1. ScHf3Be4Ge4 [P-3m1]: GGA-PBEsol magnetization M 0.00 μB per atom